DFT results

Task: estimate the HSE06-D3(BJ)//r2SCAN+rVV10 result for the etch step (*Ge)2SiF2 → the surface without it + SiF2(g) (SiF2 leaving; once the site has reacted with 1 F2; Ge in place of three of the site's Si neighbours) on Si(100)-(2×1), with one F on each dimer atom (1.18 nm² cell) (remark: r2SCAN+rVV10 missed its lab check on barriers; a lower path may exist; no saddle was found).
Answer: activation energy 2.97 eV and effective activation energy E_a,eff (largest uphill climb from any state to a later one, desorption included) 2.97 eV

Q: What does r2SCAN+rVV10 give for the reaction O-H* + SiMe3(NEt2) → O-SiMe3* + HNEt2 (SiMe3(NEt2) = (diethylamino)trimethylsilane) on a-SiO2 with a surface OH coverage of 4.1 per nm² (1.45 nm² supercell) (remark: this method missed its lab check on barriers; one patch of a glass that a learned potential made; the adsorbed and transition states count from slightly different forms of the surface; the reference surface relaxed to a lower form; the slab has a lower form)?
A: The reaction barrier from the adsorbed state is 0.40 eV.

Task: estimate the optB88-vdW//r2SCAN+rVV10 result for the reaction B2H6 → B2H6* (in which its B-H bond parts) on amorphous Si3N4, surface groups: 4.3 NH2/nm² + 4.3 NH/nm² (1.16 nm² supercell) (remark: r2SCAN+rVV10 missed its lab check on barriers; its edge-sharing tetrahedra may be unusually reactive; one patch of a glass that a learned potential made; the slab has a lower form).
Answer: reaction barrier from the adsorbed state 0.11 eV and saddle-point energy relative to the isolated reactants -0.37 eV

Q: What does r2SCAN+rVV10 give for the reaction N-H* + RuCpEt(CO)2 → N-Ru(C5H5)(CO)2* + C2H6 (RuCpEt(CO)2 = dicarbonyl(cyclopentadienyl)(ethyl)ruthenium) on AlN(0001), with NH2 on three in four of the top Al atoms and NH3 on the rest (1.00 nm² cell) (remark: this method missed its lab check on barriers; a lower path may exist; the polar slab has an unscreened field)?
A: The reaction barrier from the adsorbed state is 2.90 eV and the saddle-point energy relative to the isolated reactants is 2.24 eV.

Task: estimate the optB88-vdW//r2SCAN+rVV10 result for the reaction Mo(PhEt)2 → Mo(PhEt)* + PhEt* (Mo(PhEt)2 = bis(ethylbenzene)molybdenum) at a full inhibitor layer of butanal (bound by butanal → C4H7O* + ½ H2; 5.6 per nm²) on bare TiN(100) surface (1.78 nm² supercell) (remark: not checked against measurements; a structure isn't fully relaxed; a surface atom is drawn up, over an unknown barrier; from a constrained structure, not a true saddle; its electronic state is in doubt; the inhibitors move aside, over an unknown barrier).
Answer: reaction barrier from the adsorbed state 8.14 eV

Q: What does RPBE//r2SCAN+rVV10 give for the reaction HfCl3* → HfCl2* + Cl* (further dissociation; following HfCl4 → HfCl3* + Cl*; the grafted Hf is bonded to two O of the surface) on bare HfO2(-111) slab of the monoclinic polymorph (1.31 nm² surface cell) (remark: not checked against measurements)?
A: The E_a from the start of the path is 0.62 eV, the E_a,rev is 0.01 eV and the overall kinetic barrier (largest cumulative energy climb between any state and a later one) is 0.71 eV.

Task: estimate the HSE06-D3(BJ)//r2SCAN+rVV10 result for the reaction C4H12NSi* + H2O → C4H13NOSi + H* at a full inhibitor layer of bis(dimethylamino)dimethylsilane (bound by SiMe2(NMe2)2 + H* → SiC4H12N* + C2H7N; 2.3 per nm²) on hydroxylated monoclinic ZrO2(-111), with 4.5 bridging OH per nm² (1.33 nm² cell) (remark: r2SCAN+rVV10 missed its lab check on layers' densities and losses; a higher saddle may lie on the way).
Answer: reaction barrier from the adsorbed state 1.47 eV and saddle-point energy relative to the isolated reactants 0.52 eV

Task: estimate the r2SCAN+rVV10 result for the reaction Si2H5* → SiH* + SiH4(g) (elimination from an adsorbed fragment; the group's SiH3 leaves with one of its own H atoms) at the two atoms of one dimer (Ge-Si2H5 and Ge-H) on otherwise H-covered Si(001)-2×1 (2.36 nm² cell) (remark: not checked against measurements).
Answer: E_a from the start of the path 1.92 eV, reverse activation energy from an intermediate 0.11 eV and maximum uphill energy along the full pathway through desorption, from any state to any later one 2.04 eV

Task: estimate the HSE06-D3(BJ)//r2SCAN+rVV10 result for the reaction Ga(C2H5)3(g) → Ga(C2H5)2* + C2H5* (dissociative adsorption; Ga(C2H5)2 goes to the P atom and C2H5 to the In atom) at the two atoms of one dimer (bare In and bare P) on clean InP(001)-(2×4) in the mixed-dimer model (2.77 nm² surface cell) (remark: r2SCAN+rVV10 missed its lab check on barriers; a lower path may exist).
Answer: energy barrier measured from the adsorbed state 0.50 eV, energy of the transition state above the separated reactants -0.78 eV and E_a,rev 0.81 eV

Q: What does ωB97M-V//r2SCAN+rVV10 with a CCSD(T) cluster correction give for the reaction SiH4(g) + H* → SiH3* + H2(g) (exchange with a surface group; the molecule's Si atom gives one of its own H atoms to the leaving group, and takes the surface's) at a surface C atom at a step's edge on H-covered (0001) surface of the 4H polytype of SiC, with bilayer steps (2.62 nm² surface cell) (remark: not checked against measurements; a higher saddle may lie on the way; the saddle covers only a later part of the step)?
A: The energy barrier measured from the adsorbed state is 3.42 eV, the energy of the transition state above the separated reactants is 3.17 eV, the energy barrier of the reverse surface reaction, from adsorbed products is 2.87 eV and the maximum uphill energy along the full pathway through desorption, from any state to any later one is 3.42 eV.

Q: What does RPBE//r2SCAN+rVV10 give for the reaction IiPr → C9H15N2* + H* (by C-H scission; IiPr = 1,3-diisopropylimidazol-2-ylidene) on bare Ru(0001) (1.01 nm² cell) (remark: r2SCAN+rVV10 missed its lab check on barriers; crowded by its periodic images)?
A: The reaction barrier from the adsorbed state is 0.80 eV and the saddle-point energy relative to the isolated reactants is 0.73 eV.

Task: estimate the r2SCAN+rVV10 result for the etch step *Mg + *OH + HCl(g) → *Mg-Cl + H2O(g) (HCl turning OH into H2O; once the site has reacted with 1 HCl) on bare MgO(100) (1.41 nm² cell) (remark: not checked against measurements).
Answer: activation energy E_a with respect to the adsorbed reactant state 1.05 eV, ΔE_TS vs. isolated reactants 0.28 eV and largest forward energy span between any two states of the reaction profile, including desorption 1.35 eV